r²SCAN molecular dynamics gives the recoil ejection of SiHF2 from the surface of H/Si(111) (initially one H atop each surface Si) with 1.7 × 10¹⁴ cm⁻² of added HF (4.473 eV center-of-mass recoil of SiHF2 along the outward normal, with its Si atom 0.65 Å below the highest atom and 1 Si-Si bond to the substrate, cell area 1.15 nm², T = 0 K, one trajectory) a greatest force pulling the SiHF2 back of 2.17 eV/Å, a rise of the SiHF2 at the greatest force of 0.800 Å, an angle of its flight from the normal (as the SiHF2 comes clear) of 16 degrees, a kinetic energy of its lateral motion (as the SiHF2 comes clear) of 0.03 eV, a kinetic energy of its rotation and vibration (as the SiHF2 comes clear) of 0.04 eV and a kinetic energy of the slab (as the SiHF2 comes clear) of 0.55 eV.